Computed values

[PBEsol] Ti3Co5Al4 (Pmm2), +3% biaxial strain in the (010) plane: mean atomic volume = 13 Å^3/atom
[LDA] Pd2Te (P63/mmc) (remark: doubtful: it includes the strain energy of another functional's geometry): E_form = -0.1 eV/atom
[LDA] Mn1 Rh2 S4 (Fd-3m, No. 227) (remark: doubtful: it includes the strain energy of another functional's geometry): E_form = -0.7 eV/atom
[optB86b-vdW] Hf2 Rh1 (I4/mmm, No. 139), with the lattice vectors of Ti2Rh: D(E) averaged from about 0.2 eV below to about 0.2 eV above EF = 0.542 states/eV per atom, average band velocity magnitude at EF = 4.398 10⁵ m/s